First-principles data

crystal; symmetry; case; method; result
copper zinc zirconium telluride CuZnZrTe3; C2/m, No. 12; (1 0 -1)-oriented surface; r²SCAN+rVV10; surface formation energy 0.37 J/m²
Y-Ni-Ga compound YNiGa; Pnma, No. 62; (2 1 0)-oriented surface, spin-paired calculation; r²SCAN+rVV10; work function φ 3.52 eV
SnGeO3; R-3, No. 148; -; r²SCAN+rVV10; formation enthalpy -1.72 eV/atom
Hf-Pd-Zn compound Hf2Pd3Zn; P-3m1, No. 164; -; r2SCAN; V/N 16.9 A^3/atom
barium silver gold oxide Ba4AgAuO6; Cmcm, No. 63; -; r2SCAN; incompressibility 79 GPa
sodium barium iridium oxide NaBa3Ir2O9; P6_3/mmc, No. 194; -; r2SCAN; "reaction energy for O2 evolution 3.11 eV per molecule; first-step weight loss due to O2 release 3.2 %"
chalcopyrite CuInS2; I-42d, No. 122; -; DD-r²SCANH with spin-orbit coupling; energy by which the lowest direct gap exceeds the band gap with the DD-r2SCANH functional 0.00 eV
calcium hafnium nitride CaHf4N5; I4/m, No. 87; (0 0 1)-oriented surface; r2SCAN; work function φ 1.78 eV